DFT results

With r2SCAN, we obtain for migration of the H interstitial in TaSi2 (#180) (at the highest-energy saddle point for 3D diffusion, H coordinated by 3 Si and 1 Ta) a lower H vibrational frequency ħω normal to the jump path in a rigid host lattice of 132 meV and a vibrational quantum of H for the higher of two modes orthogonal to the reaction coordinate (rigid host) of 205 meV.